Task: estimate the optB86b-vdW result for monoclinic sodium hydrogen selenide (NaHSe) [P21/m] (sheared by +2.25% between the [001] and [010] axes).
Answer: CBM effective mass 0.27 m₀

Q: What does HSE06 give for tetragonal NbNa3O8 [I-42m]?
A: The CBM effective mass is 2.32 m₀.

Task: estimate the r2SCAN result for zinc-blende cadmium sulphide.
Answer: CBM effective mass 0.15 m₀
When CdS (hexagonal, P63mc) is measured, the electron mass is 0.21 m_e.

Q: What does r2SCAN give for rhombohedral ordered Hf0.6Zr0.4O2 [R-3m]?
A: The CBM effective mass is 1.08 m₀.

Task: estimate the PBEsol result for orthorhombic AlGa4InP6 [Pmm2] (uniaxially strained by +1% along [001]) (remark: doubtful).
Answer: CBM effective mass 0.40 m₀

Q: What does r2SCAN+D3(BJ) give for orthorhombic CH3GeNO [Pnma] (under an applied pressure of 6 GPa)?
A: The CBM effective mass is 0.65 m₀.

Q: What does PBEsol give for rhombohedral ordered Hg0.125Cd0.375Zn0.5Te [R3m] (sheared by +2.4% between the [0001] and [1-100] axes)?
A: The CBM effective mass is 0.05 m₀.

Q: What does optPBE-vdW give for trigonal ordered Cd2Sn0.5Si0.5O4 [P3m1]?
A: The CBM effective mass is 0.23 m₀.